Within r2SCAN+D3(BJ), hexagonal phosphorus trichloride in P6_3 (pressure: 0.5 GPa) (remark: without LO-TO splitting) is found to have a highest-frequency Γ mode without LO–TO splitting of 500 1/cm.
monoclinic Li2Ga2SSe3 in C2 was studied in HSE06, where its theoretical smallest direct gap equals 3.403 eV and its hole effective mass (harmonic mean over directions) equals 0.509 m₀.
cubic ScAuZnIn in F-43m was studied in PBEsol (remark: doubtful: two programs disagree under PBEsol), where its λep equals 0.394.
monoclinic NbAl5 in Cm was studied in PBEsol, where its compression modulus equals 107 GPa.